Computed values

With rev-vdW-DF2, we obtain for the band of the bend of CH bonded to two C and Ru (the 5th highest in wavenumber of 6 such; 2 modes per cell) at the reacting site after the step RuCp2 → Ru(C5H5)* + C5H5* on pristine W(110) (1.1 nm² cell) (remark: not checked against measurements; the product may have lower forms) an IR intensity per cell from the dynamic dipole normal to the surface of 0.0 km/mol.
Calculations on the band of the rock of NH2 bonded to Si (the higher in wavenumber of 2 such; one mode per cell) at the reacting site after the step Ru(dmbd)(CO)3 → Ru(dmbd)(CO)2* + CO (dmbd = 2,3-dimethylbutadiene) on β-Si3N4(0001) with NH2 and NH coverages of 6.0 and 6.0 nm⁻² (1.5 nm² cell) with r²SCAN+rVV10 (remark: not checked against measurements; the product may have lower forms; less sure, as it couples to atoms that were held) yield an IR intensity per cell from the dynamic dipole normal to the surface of 1.8 km/mol.
Calculations on the band of the skeletal bend at Al bonded to two Cl and two O (mixed with the Al-Cl stretch of Cl bonded to Al and In; Zn-O stretch of O bonded to Al and two Zn; one mode per cell) at the reacting site before the step O-AlCl2* + H2O → O-AlCl(OH)* + HCl (earlier: AlCl3 monomer binds at O-H and loses Cl as HCl) on amorphous InGaZnO4 with 6.9 OH/nm² (1.2 nm² cell) with DFT-PBEsol (remark: not checked against measurements; one small patch, and a learned potential made the glass; less sure, as it couples to atoms that were held; rough, from few k-points) yield an absolute IR intensity A per cell (E ∥ surface, both directions summed) of 110 km/mol.
Calculations on the band of the Ge-Si stretch of SiH2 bonded to Cl and Ge (one mode per cell) at the reacting site before the step SiH2Cl* → SiH* + HCl(g) (at two bonded surface atoms (Ge-SiH2Cl and Ge-H)) on otherwise hydrogen-covered silicon (110) face (1.3 nm² cell) with DFT-PBEsol (remark: not checked against measurements; less sure, as it couples to atoms that were held; rough, from few k-points) yield an absolute IR intensity A per cell (E ∥ surface, both directions summed) of 1.3 km/mol.
Calculations on the band of the rock of CH3 bonded to C (the 3rd highest in wavenumber of 3 such; 4 modes per cell) at the reacting site after the step ZnEt2 → ZnEt* + Et* on pristine Ir(111) (1.0 nm² cell) with rev-vdW-DF2 (remark: not checked against measurements; the product may have lower forms) yield an IR intensity per cell from the dynamic dipole normal to the surface of 1.4 km/mol.
Calculations on the band of the antisymmetric C-H stretch of CH3 bonded to C (2 modes per cell) at the reacting site after the step (O)2Hf(NEtMe)2* + H2O → (O)2Hf(NEtMe)(OH)* + HNEtMe (earlier: Hf(NEtMe)4 binds at O-H and loses NEtMe as HNEtMe, then the grafted group loses NEtMe as HNEtMe to another O-H) on amorphous SiO2 with 4.1 OH/nm² (1.5 nm² cell) with r²SCAN+rVV10 (remark: not checked against measurements; one small patch, and a learned potential made the glass; the product may have lower forms) yield an IR intensity per cell from the dynamic dipole normal to the surface of 5.7 km/mol.
With DFT-PBEsol, we obtain for the band of the bend of OH bonded to three Al (the highest in wavenumber of 4 such; 2 modes per cell) at the reacting site after the step O-H* + SiMe3(NMe2) → O-SiMe3* + HNMe2 on surface-hydroxylated α-Al2O3(1-102) with both non-bridging (4.1 nm⁻²) and bridging (4.1 nm⁻²) OH (1.2 nm² cell) (remark: not checked against measurements; the product may have lower forms) an IR intensity per cell from the dynamic dipole normal to the surface of 8.8 km/mol.
Calculations on the band of the symmetric Rh-O stretch of O bonded to three Rh (one mode per cell) at the reacting site after the step OMe* → O* + CH3* (earlier: OMe is adsorbed alone) on pristine Rh(111) (1.0 nm² cell) with DFT-PBEsol (remark: not checked against measurements; the product may have lower forms) yield an IR intensity per cell from the dynamic dipole normal to the surface of 4.2 km/mol.
Calculations on the band of the C-H stretch of CH bonded to two C and Ru (7 modes per cell) at the reacting site after the step RuCp2 → C10H9Ru* + H* (RuCp2 dissociates at a C-H bond of a ring) on bare Ru(0001) (1.0 nm² cell) with rev-vdW-DF2 (remark: not checked against measurements; the product may have lower forms) yield an IR intensity per cell from the dynamic dipole normal to the surface of 4.2 km/mol.
Calculations on the band of the umbrella of CH3 bonded to Al (one mode per cell) at the reacting site after the step AlMe2(OiPr) → AlMe(OiPr)* + Me* on pristine Mo(110) (1.1 nm² cell) with rev-vdW-DF2 (remark: not checked against measurements; the product may have lower forms) yield an IR intensity per cell from the dynamic dipole normal to the surface of 5.8 km/mol.
With rev-vdW-DF2, we obtain for the band of the bend of NH bonded to three Al (the 4th highest in wavenumber of 4 such; 2 modes per cell) at the reacting site before the step N-H* + N-Hf(NH2)3* → (N)2Hf(NH2)2* + NH3 (earlier: HfCl4 binds at N-H and loses Cl as HCl, then NH3 replaces the grafted group's Cl with NH2, releasing HCl (three times)) on AlN(10-10), with one NH2 on each top Al and one H on each top N (0.9 nm² cell) (remark: not checked against measurements) an IR intensity per cell from the dynamic dipole normal to the surface of 3.8 km/mol.
Calculations on the band of the bend of OH bonded to two Hf (the highest in wavenumber of 5 such; one mode per cell) at the reacting site after the step O-H* + (O)2HfCl2* → (O)3HfCl* + HCl (earlier: HfCl4 binds at O-H and loses Cl as HCl, then the grafted group loses Cl as HCl to another O-H; one surface proton had also moved) on hydroxylated monoclinic HfO2(001) (bridging OH density 7.6 nm⁻²) (1.1 nm² cell) with DFT-PBEsol (remark: not checked against measurements; the product may have lower forms) yield an IR intensity per cell from the dynamic dipole normal to the surface of 0.0 km/mol.
Calculations on the band of the Ga-N stretch of NH2 bonded to Ga (mixed with the torsion of NH2 bonded to Ga; 11 modes per cell) on GaN(0001) with a full mixed monolayer on the first-layer Ga atoms (75% NH2, 25% NH3) (1.0 nm² cell) with rev-vdW-DF2 (remark: not checked against measurements; the slab has an unscreened polarization field) yield an IR intensity per cell from the dynamic dipole normal to the surface of 99 km/mol.
With rev-vdW-DF2, we obtain for the band of the Co-S stretch of S bonded to C and three Co (mixed with the motion of the slab's own bonds; the lower in wavenumber of 2 such; one mode per cell) at the reacting site after the step EtSH → SEt* + H* (EtSH dissociates at a bond to H) on pristine Co(0001) (0.8 nm² cell) (remark: not checked against measurements; the product may have lower forms) an IR intensity per cell from the dynamic dipole normal to the surface of 0.0 km/mol.
With DFT-PBEsol, we obtain for the band of the C-H stretch of CH3 bonded to N (one mode per cell) at the reacting site after the step O-H* + Hf(NMe2)4 → O-Hf(NMe2)3* + HNMe2 on Si0.5Ge0.5(100), with OH on each dimer's Si and H on its Ge, on alternate sides of the row (1.2 nm² cell) (remark: not checked against measurements; one random arrangement of the alloy; the product may have lower forms) an IR intensity per cell from the dynamic dipole normal to the surface of 12 km/mol.